Calculations on the Sc$_\text{Si}$–Be$_\text{Si}$ center in 4H-SiC (P6$_3$mc, no. 186) (4H polytype, charge -2, spin 1/2, on the hexagonal site of Si and the quasi-cubic site of Si, about Cs symmetry, nucleus: Be with 4 C at 1.87 to 1.92 Å, part of the defect, 1.88 Å from the atom with the most spin) with HSE yield a ⁹Be hyperfine eigenvalue with the smallest magnitude of 1.53 MHz, a principal ⁹Be hyperfine coupling of middle magnitude of 4.13 MHz and a largest-magnitude principal ⁹Be hyperfine value of 4.39 MHz.